Within r²SCAN+rVV10, B1 KF(100)/hexagonal MoTe2(0001) is found to have an ideal work of separation of 0.224 J/m2, a d_min (film–substrate) of 3.53 Å and an interface dipole (ID) of -0.417 eV. the AlAs0.75P0.25/Ge interface grown on Ge(110) was studied in HSE06 with spin–orbit coupling, where its valence-band offset (AlAs0.75P0.25 minus Ge) equals -1.34 eV, its calculated energy gap of AlAs0.75P0.25 equals 1.98 eV and its calculated energy gap of Ge equals 0.716 eV. Within r²SCAN+rVV10 with HSE06 band edges, P63/mmc K3As(0001) on P3121 GaPO4(10-10), fit 2 is found to have a valence-band offset (K3As minus GaPO4) of 5.79 eV and a conduction-band offset (K3As minus GaPO4) of -0.198 eV. Within r²SCAN+rVV10, tetragonal SrHCl(001)/tetragonal BaTiO3(100) is found to have an ideal work of separation of 0.728 J/m2, a d_min (film–substrate) of 2.59 Å and an interface dipole (ID) of -0.569 eV. Within r²SCAN, the GaP(110)/Sc3Si5 interface is found to have an interfacial energy of 0.225 J/m2. Within r²SCAN+rVV10 with HSE06 band edges, a B1 MgO(100)/orthorhombic Rh2S3(100) heterostructure is found to have a valence-band offset (MgO minus Rh2S3) of -1.87 eV and a conduction-band offset (MgO minus Rh2S3) of 3.68 eV. zircon-type NbBO4(100)/hexagonal MoTe2(0001) was studied in r²SCAN+rVV10, where its ideal work of separation equals 0.352 J/m2, its d_min (film–substrate) equals 3.21 Å and its interface dipole (ID) equals 0.161 eV. Within r²SCAN+rVV10 with HSE06 band edges, I4/mcm W5Si3(100) on I41/amd ThSiO4(110) (remark: this method failed a lab check: a barrier's change between two metals on one substrate) is found to have an n-SBH of 2.15 eV and a p-SBH of 4.65 eV. Within r²SCAN+rVV10 with HSE06 band edges, an orthorhombic Sr2Ge(100)/tetragonal CuGaS2(103) heterostructure is found to have a valence-band offset (Sr2Ge minus CuGaS2) of 0.534 eV and a conduction-band offset (Sr2Ge minus CuGaS2) of -0.866 eV. Within r²SCAN+rVV10, trigonal CaMg2Sb2(10-11)/monoclinic Ca3V2O8(100) is found to have an ideal work of separation of 0.868 J/m2, a d_min (film–substrate) of 1.99 Å and an interface dipole (ID) of 0.612 eV. the 1L GaTe/VTe2 interface was studied in r²SCAN+rVV10 with HSE06 band edges (remark: this method failed a lab check: a barrier's change between two contacts, against spectra), where its n-SBH equals 1.21 eV and its p-SBH equals 0.908 eV. Within r²SCAN+rVV10, Pm-3m HoHg(100) on I41/amd BaCu2O2(001) (remark: this method failed a lab check: work of separation) is found to have an ideal work of separation of 3.72 J/m2. Within r²SCAN+rVV10 with HSE06 band edges, tetragonal TiAl3(112) on top of trigonal BaSb2O6(10-11) (remark: this method failed a lab check: a barrier's change between two metals on one substrate) is found to have an n-SBH of 0.265 eV and a p-SBH of 4.60 eV. the GaN/La0.9Si0.1O1.55 interface was studied in r²SCAN (remark: a learned potential made the glass), where its gate dielectric density equals 5.86 g/cm³ and its relative permittivity of the insulating film at optical frequencies equals 4.00. Within HSE06 with r²SCAN's spin-orbit shift, 1L-PtSe2/1L-MoS2 is found to have a calculated energy gap of MoS2 of 2.07 eV and a calculated energy gap of PtSe2 of 1.74 eV. Within r²SCAN, Y3BiO7 (Cmcm) is found to have a crystallographic density Dx of 6.42 g/cm³, an energy above the lowest-energy combination of other phases of 11 meV/atom and a cohesive energy (E_coh) of 6.12 eV atom⁻¹.